Calculated properties

- FrCdI3 [C2/m], (001) surface, 18.2 Å film: HSE03 IP 6.49 eV
- CsSnS3, (110) film, with a thickness of about 7 Å: r²SCAN IP 5.26 eV
- AlSe, sheet: PBEsol IP 5.17 eV
- HgIn4P4S [R3m], (11-20) surface, 4.2 Å film: PBEsol IP 5.52 eV
- HfSe3 [P21/m], sheet, 3-layer: LDA IP 5.41 eV
- Ba2YNbO6 [Fm-3m], (110) surface, 5.9 Å film: AM05 IP 4.72 eV
- Mg2Cd3STe4 [Cm], (010) facet, thickness t = 9.0 Å: WC IP 5.62 eV
- zircon-type HoAsO4, (110) facet, thickness t = 5.0 Å: HSE06 IP 8.80 eV
- GeRhTe3 [R-3], sheet, 2 layers: r2SCAN+D3(BJ) IP 5.10 eV
- Al2Te3 [Cc], (010) surface, 19.0 Å film: r²SCAN IP 5.30 eV
- AmCl3 [P63/m], (0001) facet, thickness t = 8.2 Å: r²SCAN IP 6.26 eV
- beta-SrCN2 [R-3m], (11-20) facet, thickness t = 7.9 Å: r²SCAN IP 4.19 eV
- InBiTe2 [R3m], (11-20) facet, thickness t = 6.6 Å: HISS IP 4.81 eV
- Al2AsSb [Pmc21], (010) surface, 21.7 Å film: optB88-vdW IP 4.80 eV
- BeHgZn3Te5 [Imm2], (100) facet, thickness t = 4.3 Å: HSE06 IP 5.46 eV
- CuInS2 [R3m], (11-20) facet, thickness t = 5.8 Å: LDA IP 5.01 eV [measured: CuInS2 (I-42d): ionisation energy = 5.05 eV]
- Sr4SbTe2Cl [I4/mmm], (100) facet, thickness t = 9.8 Å: r²SCAN IP 3.65 eV
- In3NP2 [Cmc21], (110) facet, thickness t = 3.8 Å: N12 IP 5.25 eV
- YAgSe2 [P-421m], (100) facet, thickness t = 6.6 Å: HSE06 IP 6.88 eV
- KTlCdSnTe4 [I222], (001) surface, 12.7 Å film: r²SCAN IP 5.69 eV
- WMoTe4 [Cmm2], sheet, 2 layers: r²SCAN IP 4.94 eV
- BaCa2Br6 [P-31m], (11-20) surface, 7.4 Å film: PBEsol IP 6.84 eV
- BaNiF6 [R-3m], (11-20) facet, thickness t = 11.0 Å: r2SCAN+rVV10 IP 8.94 eV
- EuTiO3Cl, (100) film, ca. 9 Å thick, outermost oxygen exchanged for sulfur: HSE12 IP 7.78 eV